First-principles data

LaIrGa [P4/nmm] was studied in r2SCAN meta-GGA, where its calculated energy band gap equals 0.00 eV.
GaAs with Zn impurities at 10^16.6 cm⁻³, grown at 500 °C under conditions corresponding to 1 on a scale from anion-poor (0) to anion-rich (1) was studied in r2SCAN (remark: in holes, at the solubility limit), where its log10 doping limit (cm⁻³) equals 19.65.
Within PBE (five facets), ordered fcc (L1_2) Al3Zr at a degree of Zr richness of 0.5 is found to have a share of {100} facets of 11.6 %, an exposure percentage of the dominant crystal planes of 83.9 %, a Φ_avg of 4.35 eV and a mean surface stress τ of 2.54 N/m.
MoTi4SiSb2 [I4/mcm] was studied in r2SCAN meta-GGA, where its formation energy per atom equals -0.58 eV per atom.